| Crystal | Symmetry | System | Theory | Remark | Result |
|---|---|---|---|---|---|
| monoclinic In₂Sr₂O₅ | C2/m | In on the Sr site | r2SCAN with HSE06 band edges | further charges may be stable | no. of unpaired e⁻ (charge +1) 0.00; no. of unpaired e⁻ (charge 0) 1 |
| tetragonal GaZn₂AgO₄ | I-42m | substitutional Li impurity at the Zn site | r2SCAN with HSE06 band edges | - | no. of unpaired e⁻ (charge 0) 1; no. of unpaired e⁻ (charge -1) 0.00 |